Computed values

compound	case	method	remark	result
Gd-doped wurtzite GaN with Gd on 8.33% of cation sites	(0001) thin film, -3% epitaxial strain, one Ga44Gd4N48 SQS supercell, lowest unconstrained path found for ferroelectric switching of 48 f.u.	r²SCAN	not checked against measurements	switching barrier 101.0 meV per formula unit
Hf0.5Zr0.5O2:Ca (Pca2₁, 9.38% cation-site substitution, 4.69% of O sites vacant for charge balance)	zero stress, single Zr15Hf14Ca3O61 SQS, homogeneous polarization switching via Pbcm, O ions crossing the cation planes	PBEsol	not checked against measurements; a more distorted form of the stress-free polar phase is lower	switching barrier 125.4 meV per formula unit; energy of the reversed state relative to the start, with the dopants left in place -10.4 meV per formula unit; spontaneous polarization (half the charge switched along c) 72.7 μC/cm²
polar orthorhombic Hf0.5Zr0.5O2 whose cation sites are 6.25% Y and 6.25% Sc, with 3.12% of the O sites vacant to compensate	zero stress, single Hf14Zr14Y2Sc2O62 SQS, homogeneous polarization switching via the tetragonal phase	r²SCAN	not checked against measurements; the polar phase is strongly distorted; probably an upper bound	switching barrier 24.6 meV per formula unit
Gd-doped wurtzite AlN with Gd on 33.3% of cation sites	(0001) thin film, +2% epitaxial strain, one Al32Gd16N48 SQS supercell, lowest unconstrained path found for ferroelectric switching of 48 f.u.	PBEsol	not checked against measurements	switching barrier 33.5 meV per formula unit
Hf0.5Zr0.5O2:Ba (Pca2₁, 3.12% cation-site substitution, 1.56% of O sites vacant for charge balance)	zero stress, single Zr16Hf15BaO63 SQS, homogeneous polarization switching via Pbcm, O ions crossing the cation planes	r2SCAN+rVV10	not checked against measurements	switching barrier 142.2 meV per formula unit; energy of the reversed state relative to the start, with the dopants left in place 0.7 meV per formula unit; spontaneous polarization (half the charge switched along c) 64.0 μC/cm²
Hf0.5Zr0.5O2:Mg (Pca2₁, 3.12% cation-site substitution, 1.56% of O sites vacant for charge balance)	(111) thin film, -1% epitaxial strain, one Zr16Hf15MgO63 SQS supercell, lowest unconstrained path found for ferroelectric switching of 32 f.u.	r2SCAN+rVV10	not checked against measurements	switching barrier 38.4 meV per formula unit
wurtzite Al0.67Sc0.33N with Y on 8.33% of the cation sites	(0001) film at 0% biaxial strain, one quasi-random Al28Sc16Y4N48 cell, uniform polarization reversal through the layered hexagonal structure	r2SCAN+rVV10	not checked against measurements	switching barrier 223.3 meV per formula unit; energy of the reversed state relative to the start, with the dopants left in place 4.4 meV per formula unit
polar orthorhombic (Pca21) HfO2	(101) film, ε_xx = ε_yy = -3%, lowest unconstrained switching pathway found, 32 f.u. switched	HSE06 on r2SCAN+rVV10 geometries	not checked against measurements; the path passes a structure below both polar states; the saddle is unconfirmed; its saddle is one of uniform reversal	switching barrier 5.6 meV per formula unit
B-doped wurtzite AlN with B on 4.17% of cation sites	(0001)-oriented film at -3% epitaxial strain, biaxial, one Al46B2N48 special quasirandom structure, uniform switching through the hexagonal layered (h-BN-type) phase	LDA	not checked against measurements	switching barrier 647.0 meV per formula unit; energy of the reversed state relative to the start, with the dopants left in place 0.0 meV per formula unit
ZrO2:Sc (Pca2₁, 6.25% cation-site substitution, 1.56% of O sites vacant for charge balance)	(111) thin film, +3% epitaxial strain, one Zr30Sc2O63 SQS supercell, lowest unconstrained path found for ferroelectric switching of 32 f.u.	HSE06 on r2SCAN+rVV10 geometries	not checked against measurements; the polar phase is strongly distorted; its saddle is one of uniform reversal	switching barrier 13.6 meV per formula unit
wurtzite GaN with Sc on 16.7% of the cation sites	(0001) film at -2% biaxial strain, one quasi-random Ga40Sc8N48 cell, lowest unconstrained path found for polarization reversal in 48 formula units	r2SCAN+rVV10	not checked against measurements	switching barrier 115.5 meV per formula unit
polar orthorhombic (Pca21) ZrO2	(111) film, ε_xx = ε_yy = +3%, lowest unconstrained switching pathway found, 32 f.u. switched	LDA	not checked against measurements	switching barrier 9.4 meV per formula unit
Y/Ta co-substituted Pca2₁ HfO2 (Y on 6.25% of cation sites, Ta on 6.25% of cation sites)	zero stress, single Hf28Y2Ta2O64 SQS, homogeneous polarization switching via Pbcm, O ions crossing the cation planes	r2SCAN+rVV10	not checked against measurements	switching barrier 160.4 meV per formula unit; energy of the reversed state relative to the start, with the dopants left in place 0.3 meV per formula unit; spontaneous polarization (half the charge switched along c) 67.9 μC/cm²
HfO2:In (Pca2₁, 12.5% cation-site substitution, 3.12% of O sites vacant for charge balance)	no applied stress, Hf28In4O62 quasirandom supercell (one configuration), homogeneous reversal via polar-spacer layer interchange	r2SCAN+rVV10	not checked against measurements	switching barrier 68.0 meV per formula unit; energy of the reversed state relative to the start, with the dopants left in place 23.8 meV per formula unit; spontaneous polarization (half the charge switched along c) 44.8 μC/cm²
wurtzite Al0.75Sc0.25N co-doped with Zn on 8.33% of cation sites and O on 8.33% of anion sites	zero stress, single Al32Sc12Zn4N44O4 SQS, lowest-energy unconstrained switching path found, 48 f.u. reversed	HSE06 on r2SCAN+rVV10 geometries	not checked against measurements	switching barrier 77.4 meV per formula unit
magnesium- and zirconium-codoped wurtzite GaN, with 12.5% and 12.5% of cation sites occupied, respectively	zero pressure, single Ga36Mg6Zr6N48 SQS realization, uniform (no nucleation or domain walls) switching through the layered hexagonal structure	r2SCAN+rVV10	not checked against measurements	switching barrier 274.8 meV per formula unit; energy of the reversed state relative to the start, with the dopants left in place -2.3 meV per formula unit; spontaneous polarization (half the charge switched along c) 121.9 μC/cm²